compound & space group & case & method & remark & result \\
\hline
the reaction CH2CH* → CH2* + CH* on Ni(111) & - & - & rev-vdW-DF2 & this method missed its lab check & ETS − EIS, with the adsorbed reactant as initial state 0.77 eV \\
clean Ru(0001) & - & reaction Hf(OtBu)4 → C16H35HfO4* + H* (by C-H scission; Hf(OtBu)4 = tetrakis(tert-butoxo)hafnium) at a full inhibitor layer of bis(dimethylamino)dimethylsilane (bound by SiMe2(NMe2)2 → SiC6H17N2* + ½ H2; 1.9 per nm²), less one molecule per cell,, in-plane cell area 1.57 nm² & optB88-vdW//r2SCAN+rVV10 & not checked against measurements & ETS − E(separated reactants) -0.75 eV; reaction barrier from the adsorbed state 0.95 eV; transition-state energy difference between the inhibited and uninhibited surfaces (inhibited − uninhibited, each at its best site) 0.97 eV; adsorbed-product state energy with respect to the isolated reactants -1.37 eV \\
amorphous HfO2 with 6.7 OH per nm², carrying the product of O-H* + RuO4 → O-RuO3(OH)* & - & H2 adsorbed, 1.19 nm² cell & HSE06-D3(BJ)//r2SCAN+rVV10 & not checked against measurements; one patch of a glass that a learned potential made & molecular E_ads, negative for exothermic adsorption -0.15 eV \\
polar o-ZrO2 with 6.25% of the cations replaced by Sc and 1.56% of the O sites left vacant as compensation & - & one Zr30Sc2O63 quasi-random supercell as a single-domain (111) film, equibiaxial strain of +3%, Voigt axes set with 1 on the long axis and 3 on the polarization vector counted from the fluorite structure & PBEsol & not checked against measurements; the polar phase is strongly distorted & piezoelectric tensor component e33 -2.23 C m⁻²; piezoelectric tensor component e31 -3.47 C m⁻²; piezoelectric tensor component e32 -3.26 C m⁻²; piezoelectric tensor component e15 -0.34 C m⁻²; piezoelectric tensor component e24 1.15 C m⁻² \\
reaction C2H5* + O* → CH3CH* + OH* on the Rh(211) surface & - & - & rev-vdW-DF2 & - & carbon-hydrogen distance in the activated complex (bond being broken) 1.33 Å; H–O distance in the transition state, forming bond 1.27 Å; magnitude of the imaginary vibrational wavenumber at the saddle point, slab kept rigid 1381 cm-1; net Bader charge of the adsorbate at the transition state -0.72 e; ZPE(TS) − ZPE(reactant state) -0.17 eV \\
amorphous form of InGaZnO4 & - & Ga atom (with a share of the trapped electrons; neighbours O at 1.88, 1.89 and 1.92 Å; nearest metal In at 2.74 Å; 1.74 Å from the defect) at an O vacancy (charge 0; the missing O was bonded to 1 In, 1 Ga and 2 Zn; nearest metals In at 1.7 Å, Ga at 1.7 Å, Zn at 2.4 Å, Zn at 2.8 Å and In at 3.6 Å) & LAK on r2SCAN geometries & such values missed their lab check; a learned potential made the glass & C_Q(⁷¹Ga) -21.9 MHz; quadrupolar asymmetry parameter ηQ 0.82 \\
gas-phase dissociative electron attachment e⁻ + ZnCl(OiPr) → ZnCl + OiPr⁻ & - & - & B2GP-PLYP-D3(BJ)//ωB97X-D3(BJ) & not checked against measurements & thermochemical threshold at 0 K 1.87 eV \\
amorphous SiO2 surface with a Si-CH3 density of 4.1 nm⁻² & - & reaction C-H* + RuO4 → C-(RuO4·H)*, in-plane cell area 1.45 nm² & r2SCAN+rVV10 & not checked against measurements; may include the release of crowding strain; one patch of a glass that a learned potential made; the slab may have a lower form & ΔEr for forming the adsorbed products from the non-interacting reactants, with the surface annealed -1.09 eV \\
silicon-I & - & pair made of a substitutional Al dopant and an O interstitial, charge 0, spin 1/2, about Cs symmetry, nucleus: O with 1 Si at 1.61 Å and 1 Al at 1.69 Å, part of the defect, 2.86 Å from the atom with the most spin & r2SCAN on HSE06 geometries & this charge is never the stable one; probably depends on the cell's size; sensitive to the k-mesh & e²qQ/h for ¹⁷O -3.16 MHz; N↑ − N↓ in the atom's Voronoi cell 0.022 electrons \\
a-InGaO (In:Ga = 1:5) & - & Ga atom (bonded to 4 O; to 5 O without the defect; 3.39 Å from the defect) at an O vacancy (charge +2; the missing O was bonded to 2 In and 2 Ga; nearest metals Ga at 2.0 Å, In at 2.4 Å, In at 3.0 Å, Ga at 3.1 Å and In at 3.3 Å) & r2SCAN & such values missed their lab check; a learned potential made the glass; includes a lasting rearrangement of the glass & C_Q(⁷¹Ga) 22.4 MHz; quadrupolar asymmetry parameter ηQ 0.72 \\
SiH2I2(ads) on β-Si3N4(0001), surface termination 6.0 OH/nm² + 6.0 NH/nm² & - & molecular adsorption, coverage 0.67 nm⁻² & rev-vdW-DF2//r2SCAN+rVV10 & not checked against measurements; the surface is metastable, as it has a lower form & adsorption energy, negative when adsorption is favourable -0.41 eV \\
fcc Cu(111) / 1 atomic plane of hcp Ru(0001) / fcc Cu(111) junction & - & listed from the bottom up, coherent, strained by up to 6.5%, close-packed rows parallel, the two leads aligned & r2SCAN + Landauer transport & this method missed its lab check on sharp joins of pure metals; an idealized interface; it has moments that may be an artifact & spin-resolved specific resistance (spin up) 0.548 fΩ m²; RA_↓ 0.855 fΩ m² \\
a-InGaZnO (In:Ga:Zn = 4:2:3) with one O atom replaced by N & - & at an O site with original In–O bond lengths of 2.07, 2.10 and 2.17 Å & HSE06 (relaxed in HSE06) & a learned potential made the glass; not checked against measurements, and a related check on crystals missed; one site in one model & effective U parameter (correlation energy) 0.27 eV \\
AlBrCl3* dissociation to AlCl3* + Br* on the Al3Sc(111) surface exposing both Al and Sc & - & - & optB88-vdW//rev-vdW-DF2 & the same calculation in rev-vdW-DF2 missed its lab check & ETS − EIS, with the adsorbed reactant as initial state 0.24 eV \\
iridium & Fm-3m & uniaxial tension along [100] superimposed on a constant hydrostatic pressure of 8 GPa, other stress components relaxed, stress and strain relative to the hydrostatic state & RPBE & past the first instability in r2SCAN & true stress σ at a tensile strain of 12.5% 43.0 GPa; true stress σ at a tensile strain of 15% 46.3 GPa; true stress σ at a tensile strain of 17.5% 48.7 GPa; true stress σ at a tensile strain of 20% 50.1 GPa; true stress σ at a tensile strain of 22.5% 50.7 GPa; true stress σ at a tensile strain of 25% 51.1 GPa \\
the gas-phase reaction Ru(dmpd)2 + Si(NH2)4 → Ru(NHSi(NH2)3)(dmpd) + Hdmpd & - & second reactant: a molecular model of an amino group; surface modeled: silicon nitride; Hdmpd: 2,4-dimethyl-1,3-pentadiene, dmpd: 2,4-dimethylpentadienyl & ωB97X-D3(BJ) & the new group bends back onto the metal, which a surface may not allow & reaction entropy change ΔS at 298 K and a pressure of 1 bar 66.5 J/(mol K); ΔZPVE from reactants to products -4.5 kJ mol⁻¹ \\
gaseous InMeEt & - & name: ethyl(methyl)indium & ωB97X-D3(BJ) & - & length of the shortest bond between central In and ligand C 2.187 Å; longest center-to-ligand In–C distance 2.198 Å; angle C-In-C 116 ° \\
TiN(001)/m-ZrO2(010)/TiN(001) (+5.5 O/nm²) & - & Ti vacancy (in the electrode's outer plane; nearest its centre are Ti at 1.7 Å, O at 2.0 Å and N at 2.2 Å) in a stack & PBEsol on r2SCAN geometries & atoms' shifts narrowly missed their lab check; one small model of the interface; includes a wider rearrangement of the stack; atoms move off their sites & initial-state shift in the 2p binding energy of one titanium atom caused by the defect centered 1.7 Å away 0.08 eV; initial-state shift in the 1s binding energy of one oxygen atom caused by the defect centered 2.0 Å away 0.26 eV; defect-induced N 1s BE shift without final-state effects (one atom 2.2 Å from the defect center, lower signed value of the 2 site types there) -0.68 eV; initial-state N 1s core-electron binding energy shift (ΔCEBE) induced by the defect on one atom lying 2.2 Å from its centre, the higher in value of 2 classes at that radius -0.57 eV; initial-state shift in the 1s binding energy of one nitrogen atom caused by the defect centered 2.3 Å away -0.42 eV; defect-induced N 1s BE shift without final-state effects (one atom 2.4 Å from the defect center, lower signed value of the 2 site types there) -0.54 eV \\
InAl7N8 & Cm & interstitial Ar, an ordered alloy, with the pure elements as reservoirs & rev-vdW-DF2 with HSE06 band edges & a lower state may be missing; not checked against measurements & defect formation enthalpy with the Fermi energy at midgap 9.30 eV; favoured charge state with the Fermi energy at the middle of the band gap 0.00 e \\
amorphous multicomponent oxide with In, Ga and Zn cations in a mole ratio of 2:1:2 & - & In atom (bonded to 5 O; to 6 O without the defect; 3.61 Å from the defect) at an O vacancy (charge +2; the missing O was bonded to 2 In and 2 Zn; nearest metals Zn at 1.8 Å, In at 2.3 Å, Zn at 2.9 Å, In at 2.9 Å and Zn at 3.2 Å) & r2SCAN & such values missed their lab check, which had only other elements; a learned potential made the glass & ¹¹⁵In C_Q -233 MHz; quadrupolar asymmetry parameter ηQ 0.49 \\
SiGe (space group F-43m) doped with 7.3×10²⁰ cm⁻³ P occupying 3.12% of the Ge sublattice & - & chemically ordered alloy, periodic neutral impurities, r2SCAN lattice of the undoped host, spin-orbit coupling neglected & TASK on r2SCAN geometries & the same calculation in HSE06 missed its lab check & Fermi energy measured from the top of the valence band 1.300 eV; electron optical mass 0.371 m0; unscreened plasma energy ħω_p 1.65 eV \\
a-GaZnO (Ga:Zn = 5:1) & - & O atom (bonded to 3 Ga at 1.84 to 1.89 Å), quenched structure 1, no defects & LAK on r2SCAN geometries & such values missed their lab check; a learned potential made the glass & NQCC C_Q for ¹⁷O 4.83 MHz \\
isolated neutral Fe–Sn diatomic system & - & spin-polarized (unrestricted), lowest state found & scalar-relativistic Hartree-Fock & unlike r2SCAN's & net number of unpaired spins at a separation of 1.5 Å 6; net number of unpaired spins at a separation of 1.6 Å 6 \\
bare (110) face of RuAl & - & surface Ru atom (bonded to 6 Al and 4 Ru, and to Si and Cl of the adsorbate; 0.2 Å above the adsorbate-free surface's top heavy atom; one of 2 alike) beside reacted SiMeCl3 (split into CH3Si (on Al and Ru) and 3 × Cl (on Al and Ru)), coverage = 1.00/nm2 & PBEsol ΔSCF on r2SCAN+rVV10 geometries & its lab check passed, but had no case like this; other products may be lower & Ru 3d5/2 CLS relative to the substrate component 0.41 eV \\